Computed values

compound; symmetry; case; functional; remark; result; measured
Pd2Sc7Te2; Imm2, #44; using the Sc7Ni2Te2 cell parameters; PBEsol; -; average DOS within approximately ±0.4 eV of the Fermi level 0.952 states/eV per atom; -
spinel Cr2CuSe4; -; -; LAK; -; "average DOS within approximately ±0.4 eV of the Fermi level 0.303 states/eV per atom; spin polarization near EF 48.89 %; largest on-site spin moment 3.049 μB"; ordered moment = 2.3179 μB (spinel, for Cr, 298 K, B site)
AuBi3CoCu; P-3m1, #164; pressure: 3 GPa; mTASK; -; average DOS within approximately ±0.4 eV of the Fermi level 0.524 states/eV per atom; -
Cu4Sn2Sr; I4/mcm, #140; -; HSE06; -; average DOS within approximately ±0.4 eV of the Fermi level 0.239 states/eV per atom; -
Au3C6N6NaPd; P312, #149; -; vdW-DF2; doubtful: the average over energy may be far from the value at the Fermi level itself, and can even change the other way; average DOS within approximately ±0.4 eV of the Fermi level 0.332 states/eV per atom; -
Al3P2As; C2/c; -; LDA; -; average DOS within approximately ±0.4 eV of the Fermi level 0.347 states/eV per atom; -
Nb2Se8WZr; Pmm2, #25; -; rVV10; -; average DOS within approximately ±0.4 eV of the Fermi level 0.604 states/eV per atom; -
Al4C4FeMnMo6; Cm, #8; uniaxial strain ∥ [010]: +2.4%, transverse dimensions constant; HSE06; -; "average DOS within approximately ±0.4 eV of the Fermi level 0.348 states/eV per atom; spin polarization near EF -7.37 %; largest on-site spin moment 2.712 μB"; -
SnSTe; Pm; Pm order with 63% unlike pairs; HSE06; doubtful: a label or description may not fit the structure that was computed; average DOS within approximately ±0.4 eV of the Fermi level 0.100 states/eV per atom; -
MoPt3S8; C2/m, #12; -; r2SCAN+rVV10; -; average DOS within approximately ±0.4 eV of the Fermi level 0.284 states/eV per atom; -
Ge5Se7; C2/m; +3% uniaxial strain along [100]; r²SCAN; -; "average DOS within approximately ±0.4 eV of the Fermi level 0.259 states/eV per atom; strain energy per atom 2.488 meV atom⁻¹; applied uniaxial stress (σ > 0 for tension) 1.107 GPa"; -
CrFe3Ta4; I4/mmm, #139; -; GAM; -; "average DOS within approximately ±0.4 eV of the Fermi level 0.839 states/eV per atom; spin polarization near EF 30.25 %; largest on-site spin moment 1.487 μB"; -
ordered Ge1.25Si1.75C; Pm, #6; uniaxial strain ε = +2% along [001]; optPBE-vdW; -; average DOS within approximately ±0.4 eV of the Fermi level 0.090 states/eV per atom; -
CaV4O10; Pmm2; spins ferromagnetic; HLE17; -; "average DOS within approximately ±0.4 eV of the Fermi level 0.185 states/eV per atom; spin polarization near EF 99.61 %; largest on-site spin moment 0.936 μB"; -
MnMo3Se8; R-3m, #166; -; rev-vdW-DF2; -; "average DOS within approximately ±0.4 eV of the Fermi level 0.575 states/eV per atom; spin polarization near EF 26.56 %; largest on-site spin moment 2.374 μB"; -
Ge3Y5; P63/mcm, #193; pressure: 1.5 GPa; AM05; -; average DOS within approximately ±0.4 eV of the Fermi level 0.644 states/eV per atom; -
Se8TaW3; P-6m2, #187; uniaxial strain ε = +2% along [11-20]; rev-vdW-DF2; -; "average DOS within approximately ±0.4 eV of the Fermi level 0.221 states/eV per atom; strain energy per atom 4.011 meV atom⁻¹; applied uniaxial stress (σ > 0 for tension) 3.090 GPa"; -
defect pyrochlore lead metastannate; -; pressure: 2 GPa; HSE06; -; average DOS within approximately ±0.4 eV of the Fermi level 0.374 states/eV per atom; -
La2NiSb; Pnma, #62; -; HSE12; -; average DOS within approximately ±0.4 eV of the Fermi level 0.543 states/eV per atom; -
C4MoSiTi2; P3m1, #156; (0001) plane strained biaxially by -1%; HSE06; -; average DOS within approximately ±0.4 eV of the Fermi level 0.253 states/eV per atom; -
Hf2Mo2N7Ti3; R3m, #160; using the Cr2Ti3Hf2N7 cell parameters; r2SCAN+rVV10; -; average DOS within approximately ±0.4 eV of the Fermi level 0.433 states/eV per atom; -
Bi3O9RuTi2; C2/m, #12; -; r²SCAN; -; average DOS within approximately ±0.4 eV of the Fermi level 0.317 states/eV per atom; -
NiSSe; P213, #198; -; r²SCAN; -; average DOS within approximately ±0.4 eV of the Fermi level 0.682 states/eV per atom; -
C14 Cr2Ti; P63/mmc, #194; (0001) plane strained biaxially by -2%; r²SCAN; -; "average DOS within approximately ±0.4 eV of the Fermi level 0.705 states/eV per atom; strain energy per atom 11.36 meV atom⁻¹; average in-plane stress (tensile positive) -6.724 GPa"; -
Mo2Se8TaW; P-6m2, #187; (0001) plane strained biaxially by -1.5%; r2SCAN+rVV10; -; "average DOS within approximately ±0.4 eV of the Fermi level 0.208 states/eV per atom; strain energy per atom 7.094 meV atom⁻¹; average in-plane stress (tensile positive) -3.581 GPa"; -
AuIn4La12Ni; P-62m, #189; -; optPBE-vdW; -; average DOS within approximately ±0.4 eV of the Fermi level 1.309 states/eV per atom; -
Y3Pt4As4; Immm; on the lattice of Y3Ni4As4; r2SCAN+rVV10; -; average DOS within approximately ±0.4 eV of the Fermi level 0.349 states/eV per atom; -
As8Te3; R-3m, #166; (0001) in-plane biaxial strain of -4.5%, no out-of-plane cell relaxation; BEEF-vdW; -; average DOS within approximately ±0.4 eV of the Fermi level 0.257 states/eV per atom; -
Al7Pt5Ru2; Cmmm, #65; -; PBEsol; -; average DOS within approximately ±0.4 eV of the Fermi level 0.339 states/eV per atom; -
NbCr5Mo6; Immm; -; r²SCAN; -; average DOS within approximately ±0.4 eV of the Fermi level 0.585 states/eV per atom; -
Ga (elemental gallium); R-3m, #166; (0001) plane strained biaxially by -1.5%; HSE06; -; average DOS within approximately ±0.4 eV of the Fermi level 0.146 states/eV per atom; -
CO2; Fm-3m; at 6 GPa; r²SCAN; -; average DOS within approximately ±0.4 eV of the Fermi level 0.582 states/eV per atom; -